## Pd5 Se4 in C2/m, no. 12
DFT-r2SCAN results
formation enthalpy: -0.2 eV atom⁻¹

## half-Heusler ErPdSb
DFT-r2SCAN results
formation enthalpy: -1.3 eV atom⁻¹

## In1 Na1 Nb4 in P4/nmm, no. 129
r²SCAN+rVV10 results
formation enthalpy: 0.0 eV atom⁻¹

## Hf2 Mg1 N3 in Pnma, no. 62
DFT-r2SCAN results
formation enthalpy: -1.8 eV atom⁻¹

## BaHgSe2 in Pnma
r²SCAN+rVV10 results
formation enthalpy: -1.3 eV atom⁻¹

## Al7 Au23 I1 La16 Si1 in P1, no. 1
DFT-r2SCAN results
formation enthalpy: -0.9 eV atom⁻¹

## In1 Se1 in C2/m, no. 12
r²SCAN+rVV10 results
formation enthalpy: -0.6 eV atom⁻¹
experiment: In1 Se1 (rhombohedral, R3m): formation enthalpy -118 kJ/mol (298 K)

## Ba2 O5 Te1 in Pnma, no. 62
DFT-r2SCAN results
formation enthalpy: -2.3 eV atom⁻¹

## Cl1 K1 Mg4 N2 Na2 P4 Th2 in I4/mmm, no. 139
r²SCAN+rVV10 results
formation enthalpy: -1.3 eV atom⁻¹

## Ba3 Si1 in Cmcm, no. 63, no spin
r²SCAN+rVV10 results
formation enthalpy: -0.3 eV atom⁻¹

## Se2 Si3 Te1 Zr3 in Cmm2, no. 35
DFT-r2SCAN results
formation enthalpy: -1.1 eV atom⁻¹

## Hf9 N32 Y20 in R32, no. 155
DFT-HSE06 results
formation enthalpy: -1.8 eV atom⁻¹

## La3AsP2 in P-3m1
r²SCAN+rVV10 results
formation enthalpy: -1.8 eV atom⁻¹

## I7 In4 Rb3 in R3, no. 146
DFT-HSE06 results
formation enthalpy: -1.0 eV atom⁻¹

## O49 W16 in P1, no. 1
DFT-r2SCAN results
formation enthalpy: -2.3 eV atom⁻¹

## Ca1 I1 O6 Rb3 in R-3c, no. 167
DFT-r2SCAN results
formation enthalpy: -1.6 eV atom⁻¹